Calculations on the band of the Si-O stretch of OH bonded to Si (mixed with the bend of OH bonded to Si; motion of the slab's own bonds; the higher in wavenumber of 2 such; one mode per cell) at the reacting site before the step O-SiMe3* + SiH2Cl2 → O-SiH2Cl* + SiMe3Cl (earlier: SiMe3(NMe2) binds at O-H and loses NMe2 as HNMe2) on SiO2(101) (α-cristobalite, 4.9 single silanols/nm²) (1.6 nm² surface cell) with rev-vdW-DF2 (remark: not checked against measurements) yield an IR intensity per cell with the field normal to the surface of 0.5 km/mol.
Calculations on the band of the twist of GeH2 bonded to Ge and Si (one mode per cell) at the reacting site after the step Ge2H6(g) → Ge2H5* + H* (at two bonded surface atoms (bare Si and bare Si)) on otherwise H-terminated Si(110) (1.3 nm² surface cell) with DFT-PBEsol (remark: not checked against measurements; the product may have lower forms) yield an IR intensity per cell with the field normal to the surface of 1.8 km/mol.